hydroxyl-covered β-Ga2O3(010) surface bearing 5.8 terminal and 5.8 bridging OH groups nm⁻², reaction O-InMe(dmp)* + H2O → O-In(OH)(dmp)* + CH4 (co-reactant's ligand exchange; following O-H* + InMe2(dmp) → O-InMe(dmp)* + CH4; the grafted In is bonded to two OH of the surface; dmp = 3-dimethylaminopropyl), surface supercell of 1.37 nm² | r²SCAN+rVV10 | formed In-O bond length in the final state (FS) 2.12 angstrom | formed H-O bond length in the final state (FS) 1.06 angstrom
α-cristobalite SiO2(101) with a single-silanol density of 4.9 nm⁻², reaction O-H* + InMe2(dmp) → O-InMe(dmp)* + CH4 (first ligand exchange; dmp = 3-dimethylaminopropyl), simulation cell of area 1.63 nm² | r²SCAN+rVV10 | equilibrium length of the product's newly created In-O bond 2.12 angstrom
hydroxylated bixbyite In2O3(111) (3.4 bridging OH nm⁻²), reaction O-In(NMe2)2* + H2O → O-In(NMe2)(OH)* + HNMe2 (co-reactant's ligand exchange; following O-H* + In(NMe2)3 → O-In(NMe2)2* + HNMe2; the grafted In is bonded to two O of the surface), surface supercell of 1.78 nm² | r²SCAN+rVV10 | formed In-O bond length in the final state (FS) 2.04 angstrom | formed H-O bond length in the final state (FS) 0.99 angstrom